Computed values

PBEsol+DMFT gives the (11-20) facet of SrPdF6 (space group R-3m) (3.6 Å thin film) a largest screened d-shell local moment in the paramagnetic phase of 0.000 μB and a max. instantaneous d moment of 0.999 μB.

PBEsol+DMFT predicts that MnZnSnSe4 (space group Imma) has a largest screened d-shell local moment in the paramagnetic phase of 4.461 μB and a max. instantaneous d moment of 4.507 μB.

PBEsol+DMFT gives a Se dopant on a S site (4-fold site) in BaCo2S3 (space group Cmcm) (substituted fraction x = 1/12) a largest screened d-shell local moment in the paramagnetic phase of 1.091 μB and a max. instantaneous d moment of 1.768 μB.

PBEsol+DMFT gives a W dopant on a Ni site in FePt2Ni (space group P4/mmm) (substituted fraction x = 1/8) a largest screened d-shell local moment in the paramagnetic phase of 2.784 μB and a max. instantaneous d moment of 2.951 μB.